According to r2SCANh, GeSeS (space group #14) has a clamped-ion dielectric permittivity ε(∞) of 4.90, a lowest optical phonon frequency ω_opt(Γ) of 50 cm⁻¹ and a max. Gamma-point phonon frequency (incl. LO/TO splitting) of 415 cm⁻¹.
According to r2SCAN+rVV10, the CuAu-ordered InAlAs2 (100) surface has a surface energy per unit area of 0.83 J m⁻².
According to r2SCAN meta-GGA, CaSi6N8 (space group Imm2) has a ΔEf of -1.26 eV atom⁻¹.
According to the Boltzmann equation for a metal (on r2SCAN's electron-phonon coupling, with PBEsol's spin-orbit correction), Nb5W3 (space group #229) (spin-orbit: if heavy) has an intrinsic (phonon-limited) resistivity ρ at 300 K of 9.77 uOhm cm, a phonon-limited resistivity at 300 K along the most conductive direction (r2SCAN, with any spin-orbit correction) of 9.77 uOhm cm, a resistivity anisotropy ρ_max/ρ_min (r2SCAN, with any spin-orbit correction) of 1.00, a r2SCAN electron mean free path at 300 K, including any spin-orbit correction of 6.8 nm, a Drude relaxation time at 300 K (r2SCAN, with any spin-orbit correction) of 7.8 fs and a 300 K resistivity of 8-nm-wide square nanowires from r2SCAN, corrected for spin-orbit interaction where applicable of 18.8 uOhm cm.
According to HSE06 hybrid DFT, ZnO (space group #186) has a calculated Eg (direct) of 2.43 eV. Experimentally, ZnO (wurtzite, P63mc) has a band gap of 3.2 eV.
According to phonons alone in r2SCAN, at 300 K, Zr4BN (space group #74) has a r2SCAN electron mean free path at 300 K, including any spin-orbit correction of 9.1 nm and a ρph(300 K) from r2SCAN with any SOC correction of 32.08 uOhm cm.
According to HSE06 hybrid DFT, Li2MgGeTe4 (space group #82) has a ΔEf of -0.73 eV atom⁻¹.
At the strained cells' stresses (r2SCAN+rVV10) level, RbNaTe (space group #129) shows a longitudinal modulus used as AMSET input of 31 GPa.
According to Boltzmann equation in r2SCAN, with Mg's mass set to 109.8, MgAl2O4 spinel (space group #227) (temperature: 300, grain: 20, mass of: Mg, mass: 109.8) has an orientation-averaged phonon thermal conductivity at 300 K from the Boltzmann transport equation using r²SCAN and a modified mass for one element of 26.91 W/m·K, a maximum directional κL at 300 K from the r2SCAN phonon Boltzmann transport equation with one element's mass modified of 26.91 W/m·K, a lowest directional κL at 300 K (r2SCAN, phonon BTE, mass of one element altered) of 26.91 W/m·K, a lattice thermal conductivity anisotropy κ_max/κ_min at 300 K with one element's mass changed (BTE, r2SCAN) of 1.00, a direction-averaged κL at 300 K without isotope scattering (r2SCAN phonon BTE, modified atomic mass for one element) of 28.88 W/m·K and an average frequency-normalised phonon broadening at 300 K from Boltzmann transport in r2SCAN with a modified mass for one element of 0.90 %.
According to Boltzmann equation in r2SCAN, CaSc2O4 (space group #62) has a coherence fraction κC/(κP + κC) at 300 K from r2SCAN BTE calculations of 9.64 %, an anisotropy factor κ_lat(max)/κ_lat(min) at T = 300 K from the BTE with the r2SCAN meta-GGA of 2.40, a r2SCAN phonon thermal conductivity κph in the direction of poorest heat conduction at 300 K of 4.78 W/m·K, an average phonon linewidth-to-frequency ratio at 300 K from the Boltzmann transport equation with r2SCAN of 1.83 % and a BTE-calculated mean phonon thermal conductivity κph at 300 K using the r²SCAN functional of 7.04 W/m·K.
At the HSE06, with r2SCAN's spin-orbit correction level, Mg3CdO4 (space group Cmmm) shows a calculated photodiode band gap of 4.02 eV.
At the r2SCAN meta-GGA level, Ba5Mo2N7 (space group #2) shows a density ρ of 5.68 g/cm3, an energy relative to competing phases of -6 meV per atom and a crystal binding energy relative to isolated atoms of 4.99 eV atom⁻¹.
According to r2SCAN meta-GGA, LaPtAl4 (space group #63) has a bulk modulus of 91 GPa.
At the r2SCAN+rVV10 level, Cd4TeSeS2 (space group #82) shows a shear modulus of elasticity of 15 GPa and an E-modulus of 41 GPa.
According to r2SCAN+U with independent particles and HSE06's gap, In2V2O7 (space group #12) (gap: HSE06, wavelength: 589, thickness: 500) has a variation of the optical absorption onset with polarisation of 0.12 eV, an α at λ = 589 nm of 0.00 per μm, a theoretical maximum solar cell efficiency for a film 500 nm thick of 11.7 % and an independent-particle electronic dielectric constant of 5.18.
According to strained cells' levels (r2SCAN, without spin-orbit coupling), Ag2CdGeSe4 (space group #82) (temperature: 600, bands: hse06, carriers: electrons, doping: 19) has an electron deformation potential of 4.4 eV.
According to r2SCAN meta-GGA, Fe3GeTe2 (space group #194) has a calculated band gap of 0.00 eV.
At the RPBE level, MoIn4 (space group Im-3m) (compare: elements) shows a RPBE equilibrium volume of 27.12 A^3/atom and a RPBE formation energy of 0.039 eV atom⁻¹.
At the r2SCAN meta-GGA level, the FeAl2O4 (100) surface (space group #227) shows a work function φ of 3.84 eV.
At the r2SCAN meta-GGA level, Ho3GaS6 (space group #36) shows a lattice thermal conductivity along the a axis at 300 K from the Boltzmann transport equation with r2SCAN of 3.56 W/m·K, a lattice contribution to the thermal conductivity along b at 300 K (Boltzmann transport, r2SCAN meta-GGA) of 2.56 W/m·K, a c-axis κ_lat at 300 K from first-principles Boltzmann transport (r²SCAN) of 3.70 W/m·K, a r2SCAN BTE mean free path Λ50 at 50% thermal conductivity accumulation at 300 K of 64.8 nm, a κL (avg., isotopically pure, 300 K, r2SCAN-BTE) of 3.28 W/m·K and a four-phonon contribution to the total scattering rate of heat-carrying phonons at 300 K (BTE, r2SCAN) of 5.0 %.
According to r2SCAN+rVV10, AgZn2GaSe4 (space group #121) has a lattice thermal conductivity along the most conductive direction at 300 K (BTE, r2SCAN) of 3.14 W/m·K.
At the r2SCAN meta-GGA level, Dy3Cu3Sb4 (space group #220) shows a lattice thermal conductivity along the a axis at 300 K from the Boltzmann transport equation with r2SCAN of 2.13 W/m·K, a lattice contribution to the thermal conductivity along b at 300 K (Boltzmann transport, r2SCAN meta-GGA) of 2.13 W/m·K, a c-axis κ_lat at 300 K from first-principles Boltzmann transport (r²SCAN) of 2.13 W/m·K, a r2SCAN BTE mean free path Λ50 at 50% thermal conductivity accumulation at 300 K of 36.0 nm, a κL (avg., isotopically pure, 300 K, r2SCAN-BTE) of 2.15 W/m·K and a four-phonon contribution to the total scattering rate of heat-carrying phonons at 300 K (BTE, r2SCAN) of 4.7 %.
According to Boltzmann equation in the hybrid HSE06, with Cu's mass set to 300, delafossite CuInO2 (space group R-3m) (temperature: 300, mass of: Cu, mass: 300.0) has a coherence fraction κC/κL at 300 K (HSE06 phonon BTE, one element's mass changed) of 0.35 %, a Γ_4ph/Γ_total of heat-carrying modes (300 K, BTE, HSE06, modified mass for one element) of 7.5 %, a phonon mean free path at 50% cumulative lattice thermal conductivity at 300 K (BTE, HSE06, one element's mass changed) of 117.0 nm, a κL along a at 300 K (HSE06 BTE, one element's mass changed) of 20.94 W/m·K, a lattice thermal conductivity along the b axis at 300 K from the Boltzmann transport equation in HSE06 with the atomic mass of one element changed of 20.94 W/m·K and a HSE06 phonon thermal conductivity in the c direction at 300 K from the Boltzmann transport equation with the mass of one atomic species changed of 36.65 W/m·K.
At the a fit to the RPA's screening (on r2SCAN's bands) level, BaPo (space group #225) shows an inverse screening length of 1.11 Å⁻¹.
According to r2SCAN+rVV10, the (001) surface of BiSbTe3 (space group P21/m) has an IP of 5.38 eV.
According to r2SCAN meta-GGA, GdS2 (space group #14) has a ΔEf of -1.98 eV atom⁻¹.
According to AMSET without the carriers' screening of phonons (r2SCAN's bands fitted to HSE06's, with spin-orbit coupling), alpha-SrGeO3 has a POP share of the total electron scattering rate at 900 K (pure crystal) of 100 %, a ratio of the maximum n-type power factor along the best axis to the worst-axis power factor at the same carrier concentration (AMSET, 900 K) of 1.1, an AMSET power factor at 900 K and optimal electron doping along the most favourable axis of 1.9 μW/(cm K²), an electrical conductivity at an electron concentration of 10¹⁹ cm⁻³ and 900 K (AMSET) of 8 S/cm and an AMSET carrier mobility at an n-type doping level of 10¹⁹ cm⁻³ and T = 900 K of 5 cm²/(V s).
According to r2SCAN meta-GGA, the Sr2Ir (331) surface (space group #225) has a surface energy per unit area of 0.61 J m⁻².
According to r2SCANh, BeSnAsP (space group Cc) (remark: without LO-TO splitting) has a highest optical phonon frequency at Γ of 564 cm⁻¹.
At the r2SCAN meta-GGA level, Ge3Te4 (space group #227) shows a bulk modulus of 47 GPa.
At the r2SCAN+rVV10 level, Ti2Sn3O10 (space group #35) shows a density ρ of 5.97 g/cm3, an energy relative to competing phases of 30 meV per atom and a crystal binding energy relative to isolated atoms of 5.74 eV atom⁻¹.
At the a photodiode's simulation (drift-diffusion, with HSE06's gap and AMSET on r2SCAN's bands) level, ScIn3S6 (space group R3) shows a bandwidth-efficiency product (BEP) of 0.00 GHz and a QE at 580 nm of 0.00 %.